First-principles data

1. orthorhombic SnFeAg₂S₄ (Pmn2₁): TM (remark: not the ground state) net magnetic moment 0.50 μB per atom
2. tetragonal CoPrGe (100) surface (P4/nmm), 4.1 Å film: PBEsol (remark: doubtful: the cells may be in different spin or electronic states, so their differences needn't come from the stated change) net magnetic moment 0.67 μB per atom
3. trigonal TiLiRb₂Cl₆ (101̄0) surface (P3̄m1), 6.0 Å film: HSE12s net magnetic moment 0.10 μB per atom
4. Fe2NiW (P4/mmm): WC net magnetic moment 0.39 μB per atom